Simulation summary

vdW-DF-cx predicts that tetragonal FeCo2Ni (space group P4/mmm, no. 123) (remark: doubtful: it includes the strain energy of another functional's geometry) has an E_f of -0.02 eV/atom.
rSCAN predicts that fluorite-type GeO2 (remark: doubtful: it includes the strain energy of another functional's geometry) has an E_f of -1.07 eV/atom. In the lab, GeO2 (amorphous) shows a formation enthalpy of -128.3 kcal/mol (298 K, glass).
PET-OMat-S (machine-learned potential) predicts that monoclinic Ni2AuAgSn4 (space group P2/m, no. 10) has an E_f of -0.17 eV/atom.
r2SCAN meta-GGA gives rhombohedral SrHgS2O8 (space group R-3, no. 148) an E_f of -1.79 eV/atom.
RPA@PBEsol predicts that orthorhombic Mn2CoSi3 (space group Cmmm, no. 65) (remark: not the ground state; doubtful: it includes the strain energy of another functional's geometry) has an E_f of -0.19 eV/atom.
DFT-LDA predicts that In9SnBi2 (space group P4/mmm) (remark: doubtful: it includes the strain energy of another functional's geometry) has an E_f of 0.03 eV/atom.
DFT-LDA predicts that monoclinic ordered Sn0.25Ge0.75Se0.75Te0.25 (space group Pm, no. 6) has an E_f of -0.19 eV/atom.
r2SCAN meta-GGA predicts that tetragonal Fe2IrAl3 (space group P4/mmm, no. 123) has an E_f of -0.47 eV/atom.
WC predicts that orthorhombic Sc2NaAgTe4 (space group Ima2, no. 46) (remark: doubtful: it includes the strain energy of another functional's geometry) has an E_f of -0.92 eV/atom.
HSE06 hybrid DFT predicts that Li9Mg2GeO3 (space group P-3m1) (remark: doubtful: it includes the strain energy of another functional's geometry) has an E_f of -0.98 eV/atom.
DFT-LDA predicts that monoclinic Re2MoTe6 (space group C2/m, no. 12) (remark: doubtful: it includes the strain energy of another functional's geometry) has an E_f of 0.00 eV/atom.
SCAN+rVV10 predicts that tetragonal GdVO4 (space group P4/nbm, no. 125) (remark: doubtful: it includes the strain energy of another functional's geometry) has an E_f of -3.27 eV/atom.